Simulation summary

* CLYC (YLiCs2Cl6): r2SCAN+rVV10 and r2SCAN strongest infrared line 214 cm-1, strongest infrared line's intensity 1139 km/mol, total infrared intensity 2180 km/mol, highest polar longitudinal frequency 306 cm-1
* AlGaZnTe3Se [P1, no. 1], hole transport: r2SCAN+SOC highest power factor over relaxation time (300 K) 7.5 ×10¹⁰ W/(m K² s), highest power factor over relaxation time (600 K) 25 ×10¹⁰ W/(m K² s), highest power factor over relaxation time (900 K) 43 ×10¹⁰ W/(m K² s)
* TaHoBa2O6 [I4/m, no. 87]: r2SCAN highest mode slope 6.2 cm-1/GPa, highest mode Gruneisen parameter 1.14, least Gruneisen parameter of modes from 50 cm-1 0.4, bulk modulus 150 GPa
* InMnYS3 [Cmcm, no. 63]: r2SCAN (remark: has imaginary modes; without LO-TO splitting) highest zone-center phonon frequency 334 cm-1